Simulation summary

Q: What does HSE06 hybrid DFT give for Fe_In in InSiTe3 (space group P-31m) (substitution level 1/6)?
A: The calculated largest E_g near the Fermi energy is 0.914 eV, the calculated highest occupied to lowest unoccupied eigenvalue gap is 0.914 eV, the total spin magnetic moment of the cell is 5 Bohr magnetons and the largest atomic spin magnetic moment is 3.770 Bohr magnetons.

Task: estimate the TPSS result for an atomically thin sheet of WMoS3Se (remark: doubtful).
Answer: ionization potential 5.89 eV

Task: estimate the r2SCAN meta-GGA result for V_Ru^{0} (site 1 of 2) in lead tin ruthenium oxide PbSnRu2O6 (space group R3) (calculated in a cell of 30 atoms).
Answer: DOS within ~0.4 eV of E_F 0.345 states/eV per atom, electron spin polarization in an energy window around E_F -69.00 %, total spin magnetic moment of the cell 7.937 Bohr magnetons and largest atomic spin magnetic moment 1.129 Bohr magnetons

Task: estimate the r2SCAN meta-GGA result for a (001)-oriented surface of scandium zirconium carbide Sc2Zr3C4 (space group C2/m) (14.1 Å thick film).
Answer: average nearest-neighbor distance ⟨d_NN⟩ 2.252 Å, vertical distance between the film's topmost and bottommost nuclei 12.38 Å and shortest nearest-neighbor distance 2.179 Å

Task: estimate the r²SCAN+D3(BJ) result for Mg_W in 2H-WSe2 (space group P63/mmc) (substitution level 1/8) (remark: doubtful: the moment doesn't fit the electron count, so bands are partly filled on this k-mesh).
Answer: total spin magnetic moment of the cell 1.277 Bohr magnetons and largest atomic spin magnetic moment 0.301 Bohr magnetons

Q: What does HSE06 hybrid DFT give for intermetallic La4Pt4MgIn (space group P4/m) (remark: doubtful: it includes the strain energy of another functional's geometry)?
A: The ΔE_mix vs. P4/mbm La2Pt2In and P4/mbm La2Pt2Mg is -2.067 meV/atom.

Q: What does mBEEF give for As substituting for Se (site 2 of 2) in MgZnSe2 (space group Pmc21) (1 in 16) (remark: doubtful: it includes the strain energy of another functional's geometry)?
A: The ΔE_sub is 2.61 eV.

Q: What does BLYP give for a slab model of the (100) surface of intermetallic LaIrSn3 (around 10 Å in thickness, indices relative to the ordered structure's axes, outermost Sn exchanged for Cd)?
A: The workfunction is 3.45 eV.

Q: What does r2SCAN meta-GGA give for the lanthanum palladium platinum silicide La4Pd3PtSi4 (space group C2)?
A: The atomic volume is 22.4 Å^3/atom.

Q: What does SG4 give for a slab model of the (001) surface of intermetallic Au6Ag5In (~12 Å thick ({110} of the parent tetragonal lattice), outermost Au replaced by Hg) (remark: doubtful)?
A: The DOS within ~0.2 eV of E_F is 0.296 states/eV per atom.

Task: estimate the DFT (PBEsol) result for Nb_Zr in hafnium zirconium carbide Hf2ZrC3 (space group P-3m1) (12.5% Nb-doped).
Answer: DOS within ~0.4 eV of E_F 0.166 states/eV per atom

Task: estimate the r²SCAN+rVV10 result for the (100) K2NiF4-type Sr2VO4 surface (7.6 Å thick film).
Answer: net magnetization 0.14 μB per atom

Q: What does r2SCAN meta-GGA give for V_Hf^{0} in ordered Hf0.25Ti0.75Si (space group Pmc21) (calculated in a cell of 32 atoms)?
A: The DOS within ~0.4 eV of E_F is 0.457 states/eV per atom.

Task: estimate the rVV10 result for Li2IrI2Br4 (space group C2/m).
Answer: calculated VBM–CBM gap 0.00 eV

Q: What does LAK give for vanadium substituting for Sn in intermetallic Ti3Sn (space group Pm-3m) (substitution level 1/8) (remark: doubtful: it includes the strain energy of another functional's geometry)?
A: The ΔE_sub is 0.98 eV.

Task: estimate the PET-OMat-S (machine-learned potential) result for the strontium platinum indium antimonide SrPt2InSb (space group P21/m).
Answer: bulk modulus K 82 GPa

Q: What does r²SCAN+rVV10 give for Cu_Rh in intermetallic Ru5Rh2Al7 (space group P2/m) (substitution level 1/4)?
A: The DOS within ~0.4 eV of E_F is 0.521 states/eV per atom.

Q: What does optB86b-vdW give for Hf_Cu in MgCu2SiS4 (space group Pmn21) (substitution level 1/8)?
A: The total spin magnetic moment of the cell is 0.997 Bohr magnetons.

Task: estimate the TASK result for an atomically thin sheet of CoAsO4 (space group C2/m) (4-layer).
Answer: ionization potential 7.55 eV

Q: What does r2SCAN meta-GGA give for intermetallic Ti4Co3Pd (space group C2/m)?
A: The net magnetization is 0.27 μB per atom.

Task: estimate the DFT (PBEsol) result for Sr4TiCoO8 (space group Cmmm).
Answer: cell length a 5.358 Å, b-axis lattice constant 12.49 Å, lattice constant c 5.354 Å, density ρ 5.425 g/cm^3, average nearest-neighbor distance ⟨d_NN⟩ 2.070 Å and mean nearest-neighbour (NN) distance of strontium for a coordination number of 9 2.630 Å

Task: estimate the rMS-RPBEl result for a neutral H interstitial in ScPt12Sn3 (space group P4/mmm) (32-atom cell).
Answer: DOS within ~0.4 eV of E_F 0.358 states/eV per atom

Task: estimate the SevenNet-l3i5 (machine-learned potential) result for the titanium niobium aluminum nitride TiNbAlN (space group P-6m2).
Answer: Voigt–Reuss–Hill shear modulus 74.29 GPa, VRH Young's modulus 195.3 GPa, elastic stiffness constant C11 265.1 GPa, elastic stiffness constant C12 119.3 GPa, elastic stiffness constant C13 128.3 GPa and elastic stiffness constant C33 297.9 GPa

Q: What does DFT (PBEsol) give for N substituting for O (next to 1 Nb) in ZrNbO4F (space group P2221) (1 in 16)?
A: The total spin magnetic moment of the cell is 1 Bohr magnetons and the largest atomic spin magnetic moment is 0.586 Bohr magnetons.